DFT results

[ωB97X-D3(BJ)] transition state of the gas-phase protolysis Cu(hfac)(vtms) + HCl → Cu(vtms)Cl + Hhfac, singlet path; Hhfac: hexafluoroacetylacetone (enol), hfac: hexafluoroacetylacetonate, vtms: vinyltrimethylsilane, SiC5H12: Cu-O distance (breaking bond) = 1.98 Å, Cu-O Mayer bond order (breaking bond) = 0.46, H-Cl distance (breaking bond) = 1.40 Å, H-Cl Mayer bond order (breaking bond) = 0.73, Cu-Cl distance (forming bond) = 2.41 Å, Cu-Cl Mayer bond order (forming bond) = 0.42